Calculated properties

## RuNiGe2 [P21/m, no. 11], -2.4% biaxial strain parallel to (001)
PET-MAD-S 1.6 (machine-learned potential) results
atomic volume: 13.8 Å^3/atom